DFT results

Calculations on ZrIrGa2 in Cmcm, #63 with r2SCAN meta-GGA yield a DOS near EF (about ±0.4 eV) of 0.407 states/eV per atom. With DFT (PBEsol), we obtain for Fe7B3 in P63mc, #186 a DOS near EF (about ±0.4 eV) of 0.894 states/eV per atom, a degree of spin polarisation around EF of -10.09 % and a highest spin magnetic moment among all atomic sites of 1.796 μ_B. Calculations on a Pb substitutional on Nb (Pb_{Nb}) in L12 NbRu3 in Pm-3m, #221 (1 in 8) with DFT-LDA yield a DOS near EF (about ±0.4 eV) of 1.156 states/eV per atom. With r2SCAN+SOC, we obtain for La8Sn5Te in I-4, #82 a DOS near EF (about ±0.4 eV) of 0.755 states/eV per atom. Calculations on Ga substituting for Mo in α-MoB2 in P6/mmm (1 in 8) with DFT (PBEsol) yield a DOS near EF (about ±0.4 eV) of 0.461 states/eV per atom. With r2SCAN meta-GGA, we obtain for Co5Pt4Ni4 in I4/m, #87 a DOS near EF (about ±0.4 eV) of 0.904 states/eV per atom, a degree of spin polarisation around EF of -71.38 % and a highest spin magnetic moment among all atomic sites of 2.095 μ_B. Calculations on an Au substitutional on Ge (Au_{Ge}) (site 1 of 3) in IrGe4 in P3121, #152 (1 in 24) with HSE06 hybrid DFT yield a DOS near EF (about ±0.4 eV) of 0.204 states/eV per atom. Calculations on a vanadium substitutional on Ti (next to 4 Al and 8 Ti) in Ti5Zn2Al in I4/mmm, #139 (1 in 20) with HSE06 hybrid DFT yield a DOS near EF (about ±0.4 eV) of 0.702 states/eV per atom. With DFT (PBEsol), we obtain for Pt substituting for Ir (9-fold site) in Ir5Sn7 in I4mm (1 in 15) a DOS near EF (about ±0.4 eV) of 0.363 states/eV per atom. With r2SCAN meta-GGA, we obtain for Ti3MnRh2 in P4/mmm a DOS near EF (about ±0.4 eV) of 0.704 states/eV per atom. Calculations on a neutral W vacancy (site 3 of 4) in TaW2N3 in P3m1 (48-atom cell) with DFT (PBEsol) yield a DOS near EF (about ±0.4 eV) of 0.522 states/eV per atom. With r2SCAN+rVV10, we obtain for a Nb substitutional on Cr (Nb_{Cr}) in CrNi6Sn in P4/mmm, #123 (1 in 4) a DOS near EF (about ±0.4 eV) of 0.898 states/eV per atom, a degree of spin polarisation around EF of 31.00 %, a total spin magnetic moment of the cell of 7.495 μ_B and a highest spin magnetic moment among all atomic sites of 2.568 μ_B.